Relaxed structures from a DFT study of a Ge dangling bond (backed by three O) near the interface of GeO2 on Ge(001)

They can include metastable forms and reference structures, such as a clean host or a free molecule. Learned potentials proposed many of the starting structures, and made any amorphous part.

A reaction's end (Ge124H7O64, net moment 1 μB), relaxed in HSE06:
195
Lattice="11.3532 0 0 0 11.3532 0 0.4811 -0.3806 28.5721" pbc="T T T"
O 10.534 10.244 0.003
H 4.384 9.321 0.114
O 5.135 4.762 0.152
O 8.009 2.523 0.382
O 5.939 0.609 0.459
Ge 7.72 0.802 0.573
O 3.2 2.821 0.858
O 8.623 8.272 0.875
H 11.307 5.583 1.197
Ge 2.098 7.402 1.316
Ge 9.85 9.447 1.441
Ge 1.982 1.678 1.472
Ge 4.413 3.929 1.535
Ge 3.884 9.182 1.535
Ge 10.306 4.49 1.576
Ge 7.484 7.141 1.701
Ge 0.261 8.325 2.735
Ge 3.043 11.183 2.742
Ge 8.627 11.231 2.676
Ge 0.217 2.798 2.786
Ge 3.05 5.591 2.761
Ge 5.99 2.614 2.854
Ge 5.759 8.371 2.898
Ge 8.753 5.596 3.064
Ge 10.09 1.31 4.099
Ge 4.474 1.245 4.211
Ge 1.603 4.218 4.223
Ge 1.539 9.868 4.187
Ge 7.197 9.894 4.186
Ge 7.252 4.13 4.306
Ge 4.426 6.914 4.309
Ge 10.222 7.032 4.327
Ge 3.025 2.733 5.582
Ge 8.722 2.708 5.625
Ge 2.985 8.425 5.614
Ge 8.691 8.485 5.59
Ge 0.115 11.265 5.598
Ge 5.838 5.54 5.727
Ge 0.228 5.58 5.723
Ge 5.852 11.255 5.697
Ge 1.571 1.329 6.996
Ge 7.292 7.031 7.022
Ge 7.301 1.315 7.075
Ge 4.418 4.106 7.091
Ge 10.126 4.132 7.06
Ge 1.627 7.01 7.103
Ge 4.423 9.81 7.055
Ge 10.079 9.862 7.067
Ge 2.989 -0.095 8.414
Ge 8.691 5.588 8.423
Ge 8.686 -0.094 8.517
Ge 0.188 2.723 8.472
Ge 5.865 2.714 8.485
Ge 3.026 5.564 8.508
Ge 0.156 8.418 8.466
Ge 5.859 8.407 8.469
Ge 4.405 1.298 9.861
Ge 10.132 1.32 9.911
Ge 1.59 4.137 9.911
Ge 7.279 4.184 9.852
Ge 4.463 6.985 9.905
Ge 10.086 6.984 9.876
Ge 1.6 9.838 9.85
Ge 7.251 9.83 9.914
Ge 0.204 -0.129 11.293
Ge 5.782 -0.118 11.297
Ge 3.027 2.714 11.316
Ge 8.709 2.794 11.262
Ge 5.861 5.546 11.312
Ge 11.503 5.567 11.292
Ge 3.028 8.438 11.273
Ge 8.673 8.395 11.313
Ge 7.206 1.397 12.583
Ge 1.595 7.009 12.644
Ge 1.636 1.252 12.729
Ge 4.43 4.148 12.746
Ge 7.243 6.973 12.736
Ge 10.137 9.808 12.696
Ge 10.111 4.162 12.754
Ge 4.388 9.834 12.783
Ge 8.633 -0.033 13.89
Ge 11.577 2.683 14.085
Ge 2.969 5.599 14.086
Ge 11.59 8.383 14.131
Ge 5.851 2.714 14.152
Ge 8.685 5.605 14.165
Ge 5.786 8.365 14.156
Ge 2.995 -0.122 14.286
Ge 7.319 9.864 15.313
Ge 10.072 1.246 15.372
Ge 1.629 4.117 15.492
Ge 7.261 4.165 15.557
Ge 4.275 7.011 15.619
Ge 10.187 6.965 15.565
Ge 4.521 1.26 15.662
Ge 1.555 9.768 15.731
Ge 9.174 8.948 16.565
Ge 10.895 10.767 16.732
Ge 8.949 2.884 16.768
Ge 3.328 3.031 16.917
Ge 11.352 5.26 16.89
Ge 5.64 5.445 16.876
Ge 6.025 11.119 16.906
O 10.093 4.098 17.303
Ge 2.942 8.377 17.275
O 4.495 4.239 17.505
H 6.905 0.605 17.829
H 0.594 5.62 18.231
O 6.391 6.407 18.17
O 8.416 8.819 18.172
O 8.46 2.147 18.303
O 10.829 0.131 18.367
O 2.503 2.477 18.383
Ge 4.692 9.699 18.369
O 2.086 7.41 18.568
O 3.932 11.046 19.229
O 10.668 7.477 19.329
O 6.748 3.881 19.543
O 5.503 8.709 19.602
Ge 6.357 7.197 19.728
Ge 9.193 8.382 19.663
O 1.102 9.69 19.693
Ge 8.245 2.99 19.803
Ge 0.95 7.959 19.792
Ge 11.089 10.755 19.919
Ge 2.604 2.943 20.058
O 9.637 3.951 20.188
O 3.847 4.14 20.268
O 7.952 7.452 20.432
O 1.119 3.717 20.506
O 9.72 9.822 20.509
Ge 5.506 4.38 20.685
Ge 3.962 0.193 20.883
O 5.646 6.103 20.907
O 11.54 0.657 21.001
O 2.884 1.543 21.049
O 8.021 1.866 21.112
O 5.588 0.67 21.284
Ge 10.946 3.838 21.328
O 1.206 7.516 21.46
O 3.5 10.192 21.865
Ge 6.558 1.878 22.065
O 5.882 3.489 22.137
O 10.874 5.354 22.138
O 5.653 8.347 22.535
O 10.665 2.664 22.582
Ge 11.292 1.047 22.677
Ge 11.732 6.701 22.778
Ge 4.415 9.45 23.143
O 10.207 -0.135 23.312
O 3.416 2.924 23.613
O 10.383 7.532 23.58
O 1.356 1.022 23.689
O 6.958 1.495 23.692
O 7.663 6.354 23.661
Ge 6.067 7.091 23.703
O 4.61 6.078 23.888
O 1.648 6.267 23.9
H 3.945 3.629 23.999
O 3.219 8.587 24.075
O 5.045 10.767 24.086
Ge 3.163 6.905 24.523
Ge 6.552 0.088 24.612
Ge 2.136 2.292 24.594
Ge 9.178 6.693 24.572
O 7.89 10.313 24.564
O 0.97 3.552 24.881
Ge 9.5 10.947 24.874
O 10.042 5.263 25.099
O 5.941 8.117 25.122
O 9.179 1.012 25.803
O 10.343 9.735 25.765
O 2.828 1.611 26.042
H 9.829 1.715 25.976
Ge 11.261 4.37 25.969
O 8.625 7.582 25.981
O 6.258 0.652 26.228
O 3.113 6.655 26.253
O 1.586 10.395 26.416
Ge 6.989 7.971 26.486
O 10.42 3.08 26.836
O 0.596 7.798 26.895
Ge 11.56 9.482 26.961
Ge 2.598 0.266 27.106
O 0.851 5.162 27.211
Ge 1.8 6.639 27.436
O 6.32 6.629 27.358
O 6.755 9.438 27.395
Ge 5.826 10.938 27.518
O 8.27 4.583 27.643
O 4.088 10.831 27.581
H 8.823 -0.321 27.978
Ge 9.443 3.443 28.277
O 1.734 0.774 28.53
Ge 6.986 5.457 28.472
